A Zn atom (bonded to 3 O; to 5 O without the defect; 2.45 Å from the defect) at an O vacancy (charge +2; the missing O was bonded to 1 In and 3 Zn; nearest metals Zn at 2.2 Å, In at 2.2 Å, Zn at 2.4 Å, Zn at 2.5 Å and Zn at 3.3 Å) in glassy InGaZnO4 was studied in r²SCAN (remark: not checked against measurements; a learned potential made the glass; without the cell's charged background, about 0.2 eV higher per unit of positive charge; with the core hole its sign may differ), where its initial-state Zn 1s core-level binding energy shift relative to the Zn average in the defect-free film equals 0.79 eV and its change in the atom's initial-state Zn 1s binding energy on introducing the defect equals 0.93 eV.